First-principles data

When orthorhombic ZnPd5 (Cmcm, no. 63) is calculated with r2SCAN, the volume is 14.8 Å³/atom.
We ran r2SCAN+U on triclinic Fe17V2O48P11 (P1, no. 1) and found that its volume is 11.7 Å³/atom.
We ran r2SCAN on cubic Sn2TlCsO3 (P213, no. 198) and found that its volume is 26.1 Å³/atom.
We ran optB86b-vdW on rhombohedral MoW3As8Te8 (R3m, no. 160) and found that its volume is 25.2 Å³/atom.